We ran PBE0-D3(BJ)//ωB97X-D3(BJ) on Ir(acac)(cod) + SiH2Cl2 → IrH(SiHCl2)(acac)(cod) (oxidative addition, gas phase) (acac: acetylacetonate, cod: 1,5-cyclooctadiene) (remark: the same calculation in ωB97M-V missed its lab check on transition metals' reaction enthalpies) and found that its ΔH of reaction at 298 K is -75.2 kJ/mol.

When a Ga atom (bonded to 5 O; to 4 O without the defect; 2.81 Å from the defect) at an O vacancy (charge +2; the missing O was bonded to 1 In and 2 Ga; nearest metals In at 2.2 Å, Ga at 2.4 Å, Ga at 2.8 Å, Ga at 2.9 Å and Zn at 3.0 Å) in amorphous In-Ga-Zn oxide (In:Ga:Zn = 1:3:2) is calculated with r2SCAN meta-GGA (remark: not checked against measurements; a learned potential made the glass; without the cell's charged background, about 0.2 eV higher per unit of positive charge; with the core hole its sign may differ), the Ga 1s BE shift (initial state only) vs. mean Ga BE of the defect-free film is -0.19 eV and the change in the atom's initial-state Ga 1s binding energy on introducing the defect is -0.03 eV.

When interstitial H in amorphous In-Ga-O with an In/Ga atomic ratio of 1/5 (average of 9 sites where the hydroxyl oxygen has 1 In and 1 Ga neighbors) is calculated with HSE06 hybrid DFT (remark: a learned potential made the glass; not checked against measurements), the minimum activation energy for a single proton jump to another O, charge state +1 is 0.74 eV.

We ran HSE06 on r2SCAN geometries on an O atom (bonded to 3 In at 1.97 to 2.20 Å) in amorphous indium gallium zinc oxide with an atomic ratio of In:Ga:Zn = 10:1:1 (melt-quench model no. 5, without defects) (remark: such values missed their lab check; a learned potential made the glass) and found that its C_Q (e²qQ/h) of ¹⁷O is 3.90 MHz.

We ran CCSD(T)//ωB97X-D3(BJ) on the gas-phase dissociative ionization e⁻ + SiF(NMe2)2 → SiF(NMe2)⁺ + NMe2 + 2 e⁻ (remark: not checked against measurements) and found that its thermodynamic threshold energy at 0 K is 10.80 eV.

When a complex of a fluorine substitutional on oxygen and a fluorine substitutional on oxygen in cubic Y2O3 (charge -1, spin 1/2, about C1 symmetry, nucleus: Y with 6 O at 2.25 to 2.37 Å, 3.65 Å from the atom with the most spin) is calculated with r2SCAN on HSE06 geometries (remark: hardly checked against measurements for such a metal; the orbital term is left out, and may be large; the isotropic part lacks core polarization), the ⁸⁹Y isotropic hyperfine coupling constant is -15.4 MHz and the ⁸⁹Y uniaxial hyperfine constant (A∥ − a_iso)/2 is -3.21 MHz.

When a Ga atom (bonded to 4 O; 3.70 Å from the defect) at an O vacancy holding one H (charge -1; as H on metal; the missing O was bonded to 3 Ga; nearest metals Ga at 1.5 Å, Ga at 1.7 Å, Ga at 2.1 Å, Zn at 3.6 Å and Ga at 3.6 Å) in amorphous Ga-Zn-O with Ga:Zn = 2:1 is calculated with r2SCAN meta-GGA (remark: not checked against measurements; a learned potential made the glass; metals trap two of the electrons; without the cell's charged background, about 0.2 eV higher per unit of positive charge; with the core hole its sign may differ), the Ga 1s BE shift (initial state only) vs. mean Ga BE of the defect-free film is -0.26 eV and the change in the atom's initial-state Ga 1s binding energy on introducing the defect is -0.10 eV.

We ran DD-PBE0 on HSE06 geometries on Hg on Al's site in alpha-Al2O3 (space group R-3c) (charge +1, spin 1, about C3 symmetry, nucleus: Al with 6 O at 1.83 to 2.03 Å, 2.82 Å from the atom with the most spin) and found that its ²⁷Al CQ is 5.62 MHz and its net unpaired spin inside the atomic Voronoi polyhedron is -0.007 electrons.

We ran HSE06 hybrid DFT on a titanium substitutional on lithium in ferroelectric LiNbO3 (space group R3c, no. 161) (remark: a less sure level; may be too deep; less sure for a partly filled d or f shell; a charge may not be stable; the host's gap is unsure; this method missed its lab check) and found that its (+1/0) CTL below the CBM is 0.45 eV.

When the wet-etch step in which aqueous F⁻ breaks the Ge-O bond of the GeO2 cluster model Ge(OGeH3)2(OH)-OGeH3 (1 M etchant, 3 more waters treated explicitly, associative channel) is calculated with r2SCAN-D4/SMD//B3LYP-D4 (remark: this method missed its lab check; the change with temperature is unreliable), the log10 of the pseudo-first-order Eyring rate constant per bond in s⁻¹ at 80 °C and 1 mol/L etchant is 1.8.

When an added carbon atom in amorphous Ta2N (in one cell, at the most stable site, with nearby atoms Ta 2.18, Ta 2.21, Ta 2.29, Ta 2.41, Ta 2.43, Ta 2.53, Ta 2.73 Å away) is calculated with r2SCAN meta-GGA (remark: a most stable site has a host atom moved to another place, and a lower one may have been missed; a learned potential made the glass), the lowest of the three C vibrational frequencies with host atoms fixed is 306 cm⁻¹, the second-highest of the three vibrational frequencies of C in the frozen host is 483 cm⁻¹ and the highest of the three C vibrational frequencies with host atoms fixed is 599 cm⁻¹.

When Ni substituting for Al at the Σ5 (310)[001] symmetric tilt grain boundary in θ-CuAl2 (2.2 at/nm² of solute) is calculated with LAK + Landauer transport (remark: the same calculation in r2SCAN missed its lab check on pure metals' clean boundaries; may include another fault beside the boundary; may not be converged), the change in specific resistance relative to the clean grain boundary is 0.097 fΩ m², the specific resistance is 0.621 fΩ m², the mean reflection coefficient for electrons is 36.1 % and the area-normalized Landauer conductance is 0.5810 ×10¹⁵ S/m².